| formula | space group | case | method | remark | result |
|---|---|---|---|---|---|
| intermediate of the gas-phase reaction RuCp2 + SiF(OSiH3)3 → RuCpF + Si(OSiH3)3(cyclo[CHCHCHCHCH]) | - | singlet, with both the old and the new bonds; second reactant: a molecular model of a fluoride; surface modeled: silica | ωB97X-D3(BJ) | - | entropy at 298 K and 1 bar relative to the separated reactants -194.3 J/(mol K); total Hirshfeld charge on the first reactant's atoms 0.46 e |
| gas-phase ligand exchange IrCp(CO)2 + AlH3 → IrH(CO)2 + AlH2Cp | - | - | transition-state theory with Eckart tunneling on ωB97M-V//ωB97X-D3(BJ) | not checked against measurements; in ωB97M-V at 300 °C it's limited by the products' separation, so only an upper bound; one step's saddle wasn't found in DFT | log10 of the reaction probability per collision (100 °C, high-pressure limit) -14.4; log10 of the reaction probability per collision (200 °C, high-pressure limit) -10.8; log10 of the reaction probability per collision (300 °C, high-pressure limit) -8.8; log10 of the reaction probability per collision (400 °C, high-pressure limit) -7.8 |
| tetragonal (P42/nmc) Hf0.5Zr0.5O2 with La on 3.12% of the cation sites, Sc on 3.12% of the cation sites and compensating vacancies on 1.56% of the O sites | - | stress-free, one quasi-random Hf15Zr15LaScO63 cell | r2SCAN+rVV10 | the tetragonal cell is distorted, and is tetragonal only on average | effective coordination number of Sc 6.2; mean bond length of Sc 2.151 Å; effective coordination number of O 3.4; mean bond length of O 2.145 Å |
| AlCl2I(ads) → AlCl2(ads) + I(ads) on Al-terminated θ-phase CuAl2(001) | - | - | harmonic transition-state theory on rev-vdW-DF2 | this method missed its lab check on barriers | log10 of the forward rate constant in s⁻¹ (200 °C) 9.5; log10 of the forward rate constant in s⁻¹ (300 °C) 10.1; log10 of the forward rate constant in s⁻¹ (400 °C) 10.4; log10 of the backward rate constant in s⁻¹ (300 °C, per site at unit coverages) 10.2; log10 of the reaction probability per collision from the gas (300 °C) 0.0 |
| orthorhombic Hf0.5Zr0.5O2 between W(001) electrodes | - | O atom (bonded to 2 Zr at 2.11 to 2.25 Å and 2 Hf at 2.21 to 2.34 Å; 4.3 Å into the orthorhombic Hf0.5Zr0.5O2 from the electrode's outer plane that the polarization points away from) in a stack | LAK ΔSCF on r2SCAN geometries | atoms' shifts narrowly missed their lab check; one small model of the interface; the shift's zero is unsure by a few tenths of an eV | core-level O 1s binding-energy shift (relative to the mean line 3 to 5.5 Å from the metal in the orthorhombic Hf0.5Zr0.5O2) 0.04 eV |
| Ge | Fd-3m | interstitial Ag at the (111) extrinsic stacking fault, charge state +1 | r2SCAN (VASP) | - | Bader charge of Ag (on the lowest site in or beside the fault) 0.2 e; shortest Ag-Ge distance (on the lowest site in or beside the fault) 2.712 Å; Bader charge of Ag (far from the fault) 0.1 e; shortest Ag-Ge distance (far from the fault) 2.601 Å |
| gas-phase dissociative electron attachment e⁻ + thiophene → C4H3S⁻ (SMILES [c]1ccsc1) + H | - | - | B2GP-PLYP-D3(BJ)//ωB97X-D3(BJ) | not checked against measurements | thermochemical threshold energy at 0 K 3.36 eV |
| β-Si3N4(0001) with 6.0 NH2 and 6.0 NH per nm² | - | reaction N-H* + B2H6 → N-B2H5* + H2 (first ligand exchange), 1.50 nm² cell | ωB97M-V//r2SCAN+rVV10 with a CCSD(T) cluster correction | not checked against measurements | adsorption energy before reaction (negative if bound) -0.35 eV |
| shorted FeCAP made of (001)-oriented Pca21 Hf0.5Zr0.5O2 and Mo(110) electrodes | - | 8 cation planes thick, ordered alloy, bcc Mo strained to fit the film, abrupt single-domain model, polarization counted from cubic fluorite, with Ta in place of all the outermost cations and 1/2 O added for each outermost cation at its top interface, polarized away from the top interface, planes counted from the interface that the polarization points away from | r2SCAN+rVV10 | not checked against measurements | density of states at the Fermi level in cation plane 7 0.0063 per eV per cation; density of states at the Fermi level in cation plane 8 0.14 per eV per cation |
| ZrHfO4 | Pc | carbon substituting for oxygen adjacent to a missing oxygen atom (C_O–v_O), atomically ordered alloy, global-minimum geometry for each charge state q | DFT-HSE06 | not checked against measurements | change in formation energy at a hydrostatic volume change of -1.5% (charge +2, Fermi level at the valence band top) 64 meV; change in formation energy at a hydrostatic volume change of +1.5% (charge +2, Fermi level at the valence band top) -71 meV; change in formation energy at -2% biaxial strain in the (001) plane (charge +2, Fermi level at the valence band top) 88 meV; change in formation energy at +2% biaxial strain in the (001) plane (charge +2, Fermi level at the valence band top) -145 meV; change in formation energy at -1% strain under uniaxial stress along [100] (charge +2, Fermi level at the valence band top) 5 meV; change in formation energy at +1% strain under uniaxial stress along [100] (charge +2, Fermi level at the valence band top) -6 meV |
| Ga-Zn-O in the amorphous phase (Ga:Zn at. ratio 1:2) | - | O atom (bonded to 1 Ga and 3 Zn at 1.84 to 2.14 Å), defect-free, melt-quenched sample 1 | r2SCAN with semicore states | such values missed their lab check; a learned potential made the glass | quadrupole coupling C_Q of ¹⁷O 3.15 MHz |
| Mg-doped monoclinic Hf0.5Zr0.5O2 (P21/c) with Mg on 3.12% of cation sites and charge-compensating vacancies on 1.56% of O sites | - | ε_xx = ε_yy = +3% referred to the polar phase's (111) plane, this phase's own lowest-energy orientation, one SQS realization, Zr16Hf15MgO63 | DFT (LDA) | not checked against measurements | mean static permittivity (at fixed strain) 19.5; static permittivity normal to the film (at fixed strain, with its long axis at about 55° to the film's normal, its twofold axis at about 55° to the film's normal and the normal within its obtuse angle) 19.9; mean optical permittivity 5.20; lowest principal static permittivity (at fixed strain) 16.1; middle principal static permittivity (at fixed strain) 20.5; highest principal static permittivity (at fixed strain) 21.8 |